compound & system & functional & remark & result \\
\hline
gaseous BCl2(O2CH)⁺ & doublet, cation of: dichloro(formato)borane & ωB97X-D3(BJ) & - & Hirshfeld charge of the boron atom 0.29 e; lowest Hirshfeld partial charge on any Cl atom 0.10 e; highest q$_{Hirshfeld}$ among the Cl atoms 0.26 e; Hirshfeld charge on the formato ligand 0.34 e; net Hirshfeld spin population at the B site 0.01; lowest Hirshfeld spin population on a single Cl atom 0.01 \\
gaseous B(OiPr) & name: isopropoxoboron & ωB97X-D3(BJ) & - & Hirshfeld charge of the boron atom -0.05 e; total Hirshfeld charge of the OCH(CH₃)₂ fragment 0.05 e \\
gaseous BHCl2⁺ & doublet, cation of: dichloroborane & ωB97X-D3(BJ) & - & Hirshfeld charge of the boron atom 0.28 e; Hirshfeld charge of the hydrogen atom 0.16 e; net charge on each Cl atom from Hirshfeld population analysis 0.28 e; net Hirshfeld spin population at the B site 0.13; net Hirshfeld spin population at the H site 0.30; unpaired spin population on each chlorine from Hirshfeld analysis 0.30 \\
gaseous BH2(NHMe) & name: (methylamino)borane & ωB97X-D3(BJ) & - & Hirshfeld charge of the boron atom 0.11 e; Hirshfeld net atomic charge of each hydrogen atom bonded only to the central boron atom -0.07 e; Hirshfeld charge on the methylamido ligand 0.02 e \\
gaseous BH(NMe3)⁺ & doublet, cation of: hydrido(trimethylamine)boron & ωB97X-D3(BJ) & - & Hirshfeld charge of the boron atom 0.26 e; Hirshfeld atomic charge of the terminal H on the B centre -0.01 e; Hirshfeld charge on the trimethylamine ligand 0.75 e; net Hirshfeld spin population at the B site 0.79; net Hirshfeld spin population at the lone H ligand of the central B 0.07; Hirshfeld spin population on the trimethylamine ligand 0.14 \\
gaseous BH2(OH2) & name: aquadihydridoboron & ωB97X-D3(BJ) & the neutral has a lower form & Hirshfeld charge of the boron atom -0.15 e; Hirshfeld net atomic charge of each hydrogen atom bonded only to the central boron atom -0.10 e; Hirshfeld charge on the aqua ligand 0.34 e; net Hirshfeld spin population at the B site 0.79; Hirshfeld spin population ρ$_{spin}$ of each single-atom H substituent on the central B 0.06; Hirshfeld spin population on the aqua ligand 0.1 \\
gaseous BCl3(AsH3) & name: (arsine)trichloroboron & ωB97X-D3(BJ) & - & Hirshfeld charge of the boron atom 0.03 e; net charge on each Cl atom from Hirshfeld population analysis -0.14 e; Hirshfeld charge on the arsine ligand 0.41 e \\
gaseous BCl3(thf)⁻ & doublet, rearranged, anion of: trichloro(tetrahydrofuran)boron & ωB97X-D3(BJ) & - & Hirshfeld charge of the boron atom 0.10 e; lowest Hirshfeld partial charge on any Cl atom -0.28 e; highest q$_{Hirshfeld}$ among the Cl atoms -0.26 e; net Hirshfeld spin population at the B site 0.00; unpaired spin population on each chlorine from Hirshfeld analysis 0.00 \\